* MgInAlO4 (#160), ε_[0001] = +1.5%, uniaxial: GGA-PBEsol average transverse strain -0.435 %
* InGa3Te4 (P3m1), -1.5% uniaxial strain along [1-100]: rVV10 average transverse strain 0.357 %
* Cd6S2Se3Te (#157), ε_[0001] = +1.2%, uniaxial: GGA-PBEsol average transverse strain -0.379 %
* Cs4Au6S5 (#157), ε_[0001] = +0.5%, uniaxial: GGA-PBEsol average transverse strain -0.152 %
* Fe3Co3Pt2 (Pmmm), +0.75% uniaxial strain along [100]: GGA-PBEsol (remark: doubtful) average transverse strain -0.311 %
* Sr2TiSnO6 (#87), ε_[001] = +3%, uniaxial: GGA-PBE average transverse strain -0.867 %
* wurtzite cadmium selenide (#186), ε_[0001] = -1%, uniaxial: GGA-PBE average transverse strain 0.304 %
* HfZrO4 (P-4m2), +1.2% uniaxial strain along [001]: GGA-PBEsol average transverse strain -0.128 %
* chalcopyrite magnesium silicon nitride, ε_[001] = +1.6%, uniaxial: GGA-PBE average transverse strain -0.599 %
* 2H-SiC (P63mc), -0.5% uniaxial strain along [11-20]: GGA-PBEsol average transverse strain 0.073 %
* ordered In0.75Ga0.25Se (#156), ε_[1-100] = -0.5%, uniaxial: PBE+D3(BJ) average transverse strain 0.122 %
* LaRu3SiSb (#187), ε_[1-100] = +1.6%, uniaxial: GGA-PBEsol average transverse strain -0.462 %
* Sn4S7Se (R3m), -0.75% uniaxial strain along [1-100]: GGA-PBE average transverse strain 0.171 %
* delafossite YCuO2 (#166), ε_[0001] = +0.5%, uniaxial: GGA-PBEsol average transverse strain -0.183 %
* CdZn5S4Se2 (#156), ε_[1-100] = +1.6%, uniaxial: GGA-PBE average transverse strain -0.453 %
* ScTlSe2 (R-3m), -2.4% uniaxial strain along [0001]: GGA-PBEsol average transverse strain 0.771 %
* ordered Hg0.5Zn0.5Se0.5Te0.5 (#160), ε_[11-20] = +2%, uniaxial: GGA-PBE average transverse strain -0.617 %
* Cu3S2Se (#187), ε_[0001] = -1.2%, uniaxial: GGA-PBEsol (remark: doubtful) average transverse strain 0.256 %
* ordered InTe0.25Se0.375S0.375 (#156), ε_[1-100] = +1.6%, uniaxial: PBE+D3(BJ) average transverse strain -0.428 %
* Li2BaTa2O7 (#139), ε_[110] = +0.75%, uniaxial: r²SCAN average transverse strain -0.293 %
* YScN2 (#156), ε_[0001] = +1%, uniaxial: GGA-PBE average transverse strain -0.180 %
* wurtzite zinc(II) oxide (#186), ε_[0001] = +3%, uniaxial: GGA-PBEsol average transverse strain -0.975 %
* ordered Hf0.5Zr0.5N (#187), ε_[1-100] = -0.5%, uniaxial: GGA-PBE average transverse strain 0.109 %
* K4CdP2 (R-3m), +3% uniaxial strain along [0001]: LDA average transverse strain -0.576 %